First-principles data

Task: estimate the r²SCAN on r²SCAN+rVV10 geometries result for a free-standing (101) film of 6 cation layers cut from tetragonal (P42/nmc) Hf0.5Zr0.5O2 (indexed on a 3.6 × 3.6 × 5.2 Å cell, Hf and Zr in alternate planes, bare, doped with 1 Y for Hf and 1 interstitial H per 45 Å² cell, dopants in the outermost cation layer) (remark: not checked against measurements).
Answer: Y substitution energy, bixbyite Y2O3 and H2O in, monoclinic HfO2 out -1.920 eV per Y and change in vacuum-level offset upon doping (face nearer the dopants minus far face) -1.33 eV